Computed values

r2SCAN+rVV10 gives a shorted capacitor of polar (Pca21) Hf0.5Zr0.5O2 (001) between O-ended IrO2(100) electrodes (8 cation planes thick, ordered alloy, rutile IrO2 strained to fit the film, abrupt single-domain model, polarization counted from cubic fluorite, polarized from bottom to top, with one O vacancy in the outermost layer at the bottom interface, one per 79 Å², neutral cell) (remark: not checked against measurements; includes a change in the film far from the defect; the film became distorted at an interface) an uncorrected E_form per vacancy with μ set by O₂ at 0 K of 2.28 eV.
RPBE on r2SCAN+rVV10 geometries gives a shorted capacitor of polar (Pca21) Hf0.5Zr0.5O2 (001) between Ti-ended TiN(111) electrodes (8 cation planes thick, ordered alloy, rock-salt TiN strained to fit the film, abrupt single-domain model, polarization counted from cubic fluorite, polarized from bottom to top, with one O vacancy between cation planes 4 and 5 from the bottom, on a site that is fourfold in the bulk, one per 79 Å², neutral cell) (remark: not checked against measurements; the film became distorted at an interface) an uncorrected E_form per vacancy with μ set by O₂ at 0 K of 5.45 eV.
RPBE on r2SCAN+rVV10 geometries gives a shorted capacitor of polar (Pca21) Hf0.5Zr0.5O2 (111) between Ru(0001) electrodes (6 cation planes thick, ordered alloy, hcp Ru strained to fit the film, abrupt single-domain model, polarization counted from cubic fluorite, polarized from bottom to top, with one O vacancy just above cation plane 5 from the bottom (by its place in the cubic fluorite), on a site that is fourfold in the bulk, one per 45 Å², neutral cell) (remark: not checked against measurements) an uncorrected E_form per vacancy with μ set by O₂ at 0 K of 5.09 eV.
LDA on r2SCAN+rVV10 geometries predicts that a shorted capacitor of polar (Pca21) Hf0.5Zr0.5O2 (001) between O-ended RuO2(100) electrodes (8 cation planes thick, ordered alloy, rutile RuO2 strained to fit the film, abrupt single-domain model, polarization counted from cubic fluorite, polarized from bottom to top, with one O vacancy in the outermost layer at the top interface, one per 79 Å², neutral cell) (remark: not checked against measurements; an energy is sensitive to spin; the film became distorted at an interface) has an uncorrected E_form per vacancy with μ set by O₂ at 0 K of 3.32 eV.